1. KAg3Te2 (C2/m), (110) surface, 8.6 Å film: r2SCAN mean distance to the closest neighbouring atom 2.858 Å, z$_{max}$ − z$_{min}$ of the slab's atomic positions 7.486 Å, closest atom–atom distance 2.618 Å
2. cubic Au$_{3}$Cu (Pm$\bar{3}$m), (311) face, 3.6 Å thick layer: PBEsol mean distance to the closest neighbouring atom 2.643 Å, z$_{max}$ − z$_{min}$ of the slab's atomic positions 4.264 Å, closest atom–atom distance 2.629 Å
3. tetragonal TiAlN (I$\bar{4}$m2), (100) face, 6.2 Å thick layer: r2SCAN mean distance to the closest neighbouring atom 2.005 Å, z$_{max}$ − z$_{min}$ of the slab's atomic positions 5.174 Å, closest atom–atom distance 1.967 Å
4. ThSi2-type yttrium disilicide, (110) face, 5.5 Å thick layer: r2SCAN mean distance to the closest neighbouring atom 2.564 Å, z$_{max}$ − z$_{min}$ of the slab's atomic positions 4.247 Å, closest atom–atom distance 2.337 Å
5. orthorhombic lead dioxide (PbO$_{2}$) (Pnma), (001) face, 5.6 Å thick layer: r2SCAN mean distance to the closest neighbouring atom 2.065 Å, z$_{max}$ − z$_{min}$ of the slab's atomic positions 5.167 Å, closest atom–atom distance 1.967 Å
6. trigonal InSnSb (P3m1), (11$\bar{2}$0) face, 6.4 Å thick layer: r2SCAN mean distance to the closest neighbouring atom 2.946 Å, z$_{max}$ − z$_{min}$ of the slab's atomic positions 4.568 Å, closest atom–atom distance 2.900 Å
7. monoclinic Ga$_{2}$Se$_{5}$ (C2/m), 2D sheet, number of layers: 1: HSE06+D3 mean distance to the closest neighbouring atom 2.418 Å, vertical distance between the top and bottom atoms 3.413 Å, a-axis lattice constant 3.774 Å, unit cell dimension b 15.37 Å
8. ZrMo4, (100) film, about 7 Å thick ({210} on the underlying cubic axes), with Cr for the outermost Mo: PBEsol mean distance to the closest neighbouring atom 2.554 Å, vertical distance between the top and bottom atoms 5.317 Å, nearest-neighbor distance between a substituted site and the rest of the film 2.420 Å
9. tetragonal CoNi$_{2}$Ga$_{3}$ (P4/mmm), (110) face, 8.0 Å thick layer: r2SCAN mean distance to the closest neighbouring atom 2.424 Å, z$_{max}$ − z$_{min}$ of the slab's atomic positions 6.317 Å, closest atom–atom distance 2.376 Å
10. IrBiTe (P213), (001) surface, 6.5 Å film: r2SCAN mean distance to the closest neighbouring atom 2.620 Å, z$_{max}$ − z$_{min}$ of the slab's atomic positions 4.912 Å, closest atom–atom distance 2.570 Å
11. tetragonal Zr$_{2}$Sn (P4/nmm), (100) face, 4.1 Å thick layer: r2SCAN mean distance to the closest neighbouring atom 2.906 Å, z$_{max}$ − z$_{min}$ of the slab's atomic positions 2.488 Å, closest atom–atom distance 2.884 Å
12. InSiS3 (C2/m), sheet, 1 layer: r2SCAN+D3(BJ) mean distance to the closest neighbouring atom 2.214 Å, vertical distance between the top and bottom atoms 8.654 Å, a-axis lattice constant 3.518 Å, unit cell dimension b 11.81 Å
13. hexagonal NbCrP (P$\bar{6}$2m), (10$\bar{1}$0) face, 22.1 Å thick layer: PBEsol mean distance to the closest neighbouring atom 2.406 Å, z$_{max}$ − z$_{min}$ of the slab's atomic positions 20.68 Å, closest atom–atom distance 2.270 Å
14. ZnReF6 (R-3), (11-20) surface, 7.8 Å film: r2SCAN mean distance to the closest neighbouring atom 1.954 Å, z$_{max}$ − z$_{min}$ of the slab's atomic positions 7.429 Å, closest atom–atom distance 1.892 Å
15. AgCu4Zn5 (P4/mmm), (101) surface, 11.2 Å film: r2SCAN mean distance to the closest neighbouring atom 2.527 Å, z$_{max}$ − z$_{min}$ of the slab's atomic positions 10.16 Å, closest atom–atom distance 2.452 Å
16. monoclinic Sc$_{3}$AsTe$_{3}$ (P2$_{1}$/m), (010) face, 3.9 Å thick layer: r2SCAN mean distance to the closest neighbouring atom 2.658 Å, z$_{max}$ − z$_{min}$ of the slab's atomic positions 3.346 Å, closest atom–atom distance 2.537 Å
17. NdP (Fm-3m), (001) surface, 11.5 Å film: PBEsol mean distance to the closest neighbouring atom 2.854 Å, z$_{max}$ − z$_{min}$ of the slab's atomic positions 8.623 Å, closest atom–atom distance 2.837 Å
18. orthorhombic Sc$_{2}$TiRu$_{3}$Si$_{3}$ (Amm2), (010) face, 17.4 Å thick layer: r2SCAN mean distance to the closest neighbouring atom 2.506 Å, z$_{max}$ − z$_{min}$ of the slab's atomic positions 16.32 Å, closest atom–atom distance 2.341 Å
19. hexagonal Sc$_{3}$Pd$_{2}$Zn$_{3}$ (P$\bar{6}$2m), (10$\bar{1}$0) face, 6.0 Å thick layer: r2SCAN mean distance to the closest neighbouring atom 2.699 Å, z$_{max}$ − z$_{min}$ of the slab's atomic positions 4.292 Å, closest atom–atom distance 2.664 Å
20. tetragonal CaRh$_{2}$GaGe (I4mm), (100) face, 8.3 Å thick layer: r2SCAN mean distance to the closest neighbouring atom 2.550 Å, z$_{max}$ − z$_{min}$ of the slab's atomic positions 6.582 Å, closest atom–atom distance 2.377 Å
21. orthorhombic Y$_{2}$Ni$_{3}$B$_{6}$ (Cmmm), (010) face, 4.3 Å thick layer: r2SCAN mean distance to the closest neighbouring atom 1.941 Å, z$_{max}$ − z$_{min}$ of the slab's atomic positions 3.601 Å, closest atom–atom distance 1.618 Å
22. trigonal YScPd$_{2}$Ga$_{2}$ (P$\bar{3}$m1), (11$\bar{2}$0) face, 8.8 Å thick layer: r2SCAN mean distance to the closest neighbouring atom 2.656 Å, z$_{max}$ − z$_{min}$ of the slab's atomic positions 6.889 Å, closest atom–atom distance 2.519 Å
23. tetragonal Ti$_{5}$AuIn$_{4}$ (P4/mmm), (101) face, 11.7 Å thick layer: r2SCAN mean distance to the closest neighbouring atom 2.825 Å, z$_{max}$ − z$_{min}$ of the slab's atomic positions 10.92 Å, closest atom–atom distance 2.586 Å
24. tetragonal WAgCu (I4mm), (110) face, 13.5 Å thick layer: r2SCAN mean distance to the closest neighbouring atom 2.613 Å, z$_{max}$ − z$_{min}$ of the slab's atomic positions 11.85 Å, closest atom–atom distance 2.523 Å